Calculated properties

Task: estimate the WC result for a (0001)-oriented CHf surface (P63/mmc) (9.3 Å film).
Answer: CBM depth below vacuum 3.61 eV